Computed values

r²SCAN+rVV10 predicts that Ir4/Pt(111) (lowest form found, unreacted with the surface) (remark: this method missed its lab check; includes a change of the slab's own moment; the program warned about an electronic state) has an Eb/n relative to isolated adatoms (positive = attractive) of 0.90 eV and a detachment energy of one atom to an isolated adatom of 1.41 eV.

rev-vdW-DF2//r²SCAN+rVV10 gives the reaction PH2(tBu) → C4H10P* + H* (by P-H scission, with the H going to the surface's O, opening one of the surface's Si-O bonds; PH2(tBu) = (tert-butyl)phosphine) on methyl-functionalized amorphous SiO2 (model of SiOCH) with 2.8 Si-CH3/nm² and 1.4 OH/nm² (1.45 nm² cell) (remark: not checked against measurements; one patch of a glass that a learned potential made; the slab may have a lower form) an energy of the adsorbed products relative to the separated reactants of 1.49 eV.

HSE06 predicts that a Si dangling bond (backed by three Si, a centre of the Pb family) near the interface of SiO2 on Si0.75Ge0.25(110) with the in-plane lattice parameter of the Si0.75Ge0.25 fixed to that of Si (0.9 Å into the Si0.75Ge0.25 from interface 1, total charge 0, reaction: Si• + H2 → Si-H + H) (remark: one path at one site in one model; the released atom ends up bonded, not free; the reactants have a lower arrangement; this method missed its lab check) has an initial-state energy on the reaction path, measured from the bare neutral dangling bond and isolated H2 of 0.30 eV.

r²SCAN + one-dimensional multiphonon theory with HSE06 coupling gives Al on Ga's site next to a vacancy of O in InGaZnO4 (P2/m) (with its cations ordered, on the O site with 1 Ga + 3 In neighbours at a mean 2.15 Å, net spin 0 μB at charge +2 and 1 μB at charge +1) (remark: one charge is never the lowest (negative U); the pair isn't bound at some charges; one charge would lose its carrier to a band; from an extrapolated curve; near or past the s-wave limit, so it only shows fast capture; such values missed their lab check badly, and real capture can be far faster) a direct multiphonon electron capture cross-section at 300 K, charge state +2 of 7e-15 cm².

HSE06 gives a Mn_In center in c-indium oxide (charge +1, spin 3/2, on the In site with 6 O at a mean 2.18 Å, about S6 symmetry, nucleus: O with 1 Mn at 1.96 Å and 3 In at 2.21 to 2.28 Å, 1.96 Å from the atom with the most spin, mean of 6 alike) a smallest-magnitude principal value of the ¹⁷O hyperfine tensor of -3.13 MHz, a ¹⁷O principal hyperfine coupling constant (middle by magnitude) of -3.73 MHz, a largest-magnitude principal value of the ¹⁷O hyperfine tensor of 7.44 MHz and a core-polarization contribution to the ¹⁷O isotropic hyperfine coupling constant of -2.11 MHz.

PBE0-D3(BJ)//ωB97X-D3(BJ) predicts that the gas-phase dissociative electron attachment e⁻ + Ta(NtBu)Cl → Ta(NtBu) + Cl⁻ (remark: not checked against measurements) has a thermochemical reaction threshold ΔE(0 K) of 1.09 eV.

rev-vdW-DF2//r²SCAN+rVV10 gives the reaction SiH3(NiPr2) → SiH2(NiPr2)* + H* (SiH3(NiPr2) = (diisopropylamino)silane) at a full inhibitor layer of butanethiol (bound by BuSH → C4H9S* + ½ H2; 5.7 per nm²), less one molecule per cell, on bare (0001) face of ruthenium (1.57 nm² cell) (remark: not checked against measurements; other bonds change too) an energy of the adsorbed products relative to the separated reactants of -0.88 eV.

r²SCAN gives H solute atom in the Σ9 (221)/[1-10] symmetric tilt GB of face-centred cubic Ir (substituting on the most open Ir site, one solute atom per 0.89 nm²) (remark: this method missed its lab check; the solute relaxes over 1 Å off that site) an impurity segregation energy, bulk Ir interstitial site as zero (negative = exothermic segregation) of 0.46 eV.